Calculated properties

r²SCAN+SOC run on TaRuSi [Ima2, orthorhombic], r2SCAN structure, axes c < a < b finished: average carrier speed at the Fermi level = 2.06 ×10⁵ m/s
PBEsol run on Pd₅ZnSe [P4/mmm, tetragonal], r2SCAN structure finished: average carrier speed at the Fermi level = 5.11 ×10⁵ m/s
HSE06 run on Heusler LuPd₂In [Fm3̄m, cubic], r2SCAN structure finished: average carrier speed at the Fermi level = 9.36 ×10⁵ m/s
HSE06 run on Sr3Sn5 [Cmcm], r2SCAN structure, axes b < a < c finished: average carrier speed at the Fermi level = 5.48 ×10⁵ m/s
LAK run on MoP₄ [C2/c, monoclinic], r2SCAN structure, axes a < c < b (remark: its Fermi surface is small, so slight doping could change this greatly) finished: average carrier speed at the Fermi level = 2.82 ×10⁵ m/s
PBEsol run on Ta₂Te₃ [C2/m, monoclinic], r2SCAN structure, axes b < c < a (remark: without dispersion, so weakly bound layers or chains may lie too far apart) finished: average carrier speed at the Fermi level = 2.69 ×10⁵ m/s
PBEsol run on CaGa₄ [I4/mmm, tetragonal], r2SCAN structure finished: average carrier speed at the Fermi level = 10.3 ×10⁵ m/s
r²SCAN+SOC run on LuAuGe [P6₃mc, hexagonal], r2SCAN structure finished: average carrier speed at the Fermi level = 4.16 ×10⁵ m/s
r²SCAN+SOC run on PdSe [P4₂/m, tetragonal], r2SCAN structure (remark: its Fermi surface is small, so slight doping could change this greatly; it has a gap, or nearly one, in some functional, so may be no metal) finished: average carrier speed at the Fermi level = 2.46 ×10⁵ m/s
LAK run on B31 RhSi, r2SCAN structure, axes b < a < c finished: average carrier speed at the Fermi level = 3.73 ×10⁵ m/s
PBEsol run on Hf₂Au [I4/mmm, tetragonal], r2SCAN structure finished: average carrier speed at the Fermi level = 5.69 ×10⁵ m/s
r²SCAN+SOC run on LuNi₂B₂C [I4/mmm, tetragonal], r2SCAN structure finished: average carrier speed at the Fermi level = 4.44 ×10⁵ m/s